compound & symmetry & case & functional & calculated band-gap energy [eV] \\
\hline
monoclinic ZnSr2BaTe4 & P2/m, No. 10 & - & WC & 0.36 \\
MoOs3 & Pmmn & +1.5% biaxial strain in the (100) plane, other dimensions held & HSE12s & 0.00 \\